Task: estimate the MACE-MPA-0 (machine-learned potential) result for Al₅BP₆ (#156).
Answer: ΔEf -0.44 eV atom⁻¹

Q: What does GGA-PBEsol give for ScGaSb2 (R-3m)?
A: The ΔEf is -0.32 eV atom⁻¹.

Task: estimate the PET-OMat-S+D3(BJ) (machine-learned potential) result for Cl₆ScY (#146).
Answer: ΔEf -2.51 eV atom⁻¹

Q: What does PW91 give for O₆Pb₂TaTi (#123) (remark: doubtful: it includes the strain energy of another functional's geometry)?
A: The ΔEf is -2.32 eV atom⁻¹.